{"formula": "Sc2Cr4Ge5", "sg": "Ibam", "xc": "DFT (r2SCAN)", "mass density [g/cm^3]": 6.29, "energy relative to the most stable decomposition products [meV per atom]": -6, "atomisation energy per atom [eV atom⁻¹]": 4.13, "density of states at the Fermi energy [per eV per atom]": 0.43}
{"formula": "LuMn5Bi6", "sg": "P-3m1", "xc": "DFT (r2SCAN)", "mass density [g/cm^3]": 9.30, "energy relative to the most stable decomposition products [meV per atom]": 22, "atomisation energy per atom [eV atom⁻¹]": 3.02, "density of states at the Fermi energy [per eV per atom]": 0.32}
{"formula": "ordered YGa0.5Al3.5", "sg": "C2/m", "xc": "DFT (r2SCAN)", "mass density [g/cm^3]": 3.85, "energy relative to the most stable decomposition products [meV per atom]": 26, "atomisation energy per atom [eV atom⁻¹]": 3.99, "density of states at the Fermi energy [per eV per atom]": 0.26}
{"formula": "K3Te7", "sg": "C2/m", "xc": "DFT (r2SCAN)", "mass density [g/cm^3]": 4.22, "atomisation energy per atom [eV atom⁻¹]": 2.44, "density of states at the Fermi energy [per eV per atom]": 0.347}
{"formula": "BaNi2P2", "sg": "I4/mmm", "xc": "DFT (r2SCAN)", "mass density [g/cm^3]": 5.72, "energy relative to the most stable decomposition products [meV per atom]": -6, "atomisation energy per atom [eV atom⁻¹]": 4.51, "density of states at the Fermi energy [per eV per atom]": 0.66}
{"formula": "CuInI4", "sg": "I-4", "xc": "DFT-PBE", "mass density [g/cm^3]": 4.25, "energy relative to the most stable decomposition products [meV per atom]": -31, "atomisation energy per atom [eV atom⁻¹]": 2.27}
{"formula": "TiAuAl", "sg": "P63/mmc", "case": "no spin", "xc": "DFT (r2SCAN)", "mass density [g/cm^3]": 9.28, "atomisation energy per atom [eV atom⁻¹]": 4.44, "density of states at the Fermi energy [per eV per atom]": 1.04}
{"formula": "ordered W0.5Mo0.5Cl3", "sg": "C2", "xc": "r2SCAN+U", "mass density [g/cm^3]": 3.95, "energy relative to the most stable decomposition products [meV per atom]": 0}
{"formula": "Sc2ZrFe", "sg": "Cmcm", "xc": "DFT (LDA)", "mass density [g/cm^3]": 5.29, "density of states at the Fermi energy [per eV per atom]": 1.10}
{"formula": "ScTaN2", "sg": "P6_3/mmc", "xc": "DFT (r2SCAN)", "mass density [g/cm^3]": 9.83, "atomisation energy per atom [eV atom⁻¹]": 7.26, "density of states at the Fermi energy [per eV per atom]": 0.007}
{"formula": "ZrNbSe4", "sg": "P2/m", "xc": "r2SCAN+rVV10", "mass density [g/cm^3]": 5.86, "energy relative to the most stable decomposition products [meV per atom]": 59, "atomisation energy per atom [eV atom⁻¹]": 5.16, "density of states at the Fermi energy [per eV per atom]": 0.41}
{"formula": "LaHfTaO6", "sg": "Cm", "xc": "DFT-PBE", "mass density [g/cm^3]": 7.27, "energy relative to the most stable decomposition products [meV per atom]": 21, "atomisation energy per atom [eV atom⁻¹]": 7.46}